We ran r2SCAN on Sc7Pd2TeSe (Imm2) and found that its field gradient Vzz (Te) is -8.92 ×10²¹ V/m², its field gradient's asymmetry (Te) is 0.36, its field gradient Vzz (Se) is 0.94 ×10²¹ V/m² and its field gradient's asymmetry (Se) is 0.11.
When ZnIr₂Mg₈ (C2/m, monoclinic) is calculated with r2SCAN, the volume is 18 Å³/atom.
We ran r2SCAN on RhPd₂S₂ (Ibam, orthorhombic) and found that its states at the Fermi level per eV per atom of its element (Pd 4d) is 0.40, its states at the Fermi level per eV per atom of its element (Rh 4d) is 0.54 and its states at the Fermi level per eV per atom of its element (S 3p) is 0.32.
When ZnBa₂As₂ (Cmc2₁, orthorhombic) is calculated with r2SCAN, the r2SCAN gap without the coupling is 0.41 eV.